Rh on Zn's site in wurtzite ZnO (P63mc) (charge +2, spin 1/2, about Cs symmetry, nucleus: Rh with 5 O at 1.89 to 2.05 Å, part of the defect and with the most spin) was studied in r2SCAN on HSE06 geometries (remark: transition-metal guests' couplings missed their lab check; the orbital term is left out, and may be large), where its ¹⁰³Rh isotropic hyperfine coupling constant A_iso equals 45.6 MHz and its anisotropic ¹⁰³Rh hyperfine constant b (A∥ = a + 2b) equals 21.4 MHz.